Simulation summary

compound, symmetry, theory, mean atomic volume [A^3/atom]
Ga2Rh5HfY2, #127, r²SCAN, 17.1
Rb2Cd3ZnF12, R-3m, r²SCAN, 18.1
Au2Cu9Pd, #123, r²SCAN, 12.8
CrSeBr, P3m1, r2SCAN+rVV10, 23.1
BiAu2Sb, #166, r2SCAN+rVV10, 23.9
PbZnNiO4, Imma, r2SCAN+U, 12.1
Sr2RuIrIn4, Amm2, r²SCAN, 24.3
Cu4Hf3Si6, #139, r²SCAN, 14.6
Al12Cu7Sr2, #147, r²SCAN, 16.8
Cs3Ca2I2Cl5, I4/mmm, r2SCAN+rVV10, 35.9
Al2CuMo, #65, r²SCAN, 14.3
Pt5Mn, #12, r²SCAN, 15.1
In2YIO8, #65, r²SCAN, 13.1
SnIn4Ag3Sr2, #115, r²SCAN, 26.0
In3Ba8, #221, r²SCAN, 54.9
CuNiSb4, #14, r²SCAN, 21.4